LAK on r²SCAN geometries predicts that 4H-SiC (P63mc) doped with titanium to 3.0×10²¹ cm⁻³ (6.25% of the carbon sites) (periodic array of neutral dopants, site beside 4 Si (quasi-cubic), at the undoped r2SCAN lattice, site symmetry m, no spin-orbit coupling) (remark: not checked against measurements; the structure may be peculiar to so small a cell) has a theoretical average energy of the next-to-lowest dopant band within the band gap, referenced to the valence-band maximum of 1.77 eV, a theoretical bottom of the second-lowest impurity band in the gap above the valence band edge of 1.65 eV, a theoretical top of the next-to-lowest impurity band within the gap, referenced to the VBM of 2.05 eV, a fractional occupancy of the second-lowest impurity band within the band gap of 100 %, a share on Ti of the second-lowest impurity band in the gap of 46 % and a fraction on the neighbours of Ti of the second-lowest impurity band in the gap of 26 %.